First-principles data

compound & case & theory & remark & trap depth Ec − Et (-/0) [eV] & trap depth Ec − Et (2-/-) [eV] & trap level Et − Ev (-/0) [eV] & trap level Et − Ev (2-/-) [eV] \\
\hline
a-InGaZnO4 (cooled at 270 K/ps) with interstitial O & at a site where it rests at charge 0 as a peroxide ion, with O bonded to Zn at 2.00 Å, In at 2.09 Å, and O bonded to In at 2.12 Å, Zn at 2.27 Å, Zn at 2.32 Å & HSE06 & a learned potential made the glass; not checked against measurements, and a related check on crystals missed; a single hole may be bound too weakly; one site in one model; includes a lasting rearrangement of the glass & 1.36 & 0.86 & 0.90 & 1.40 \\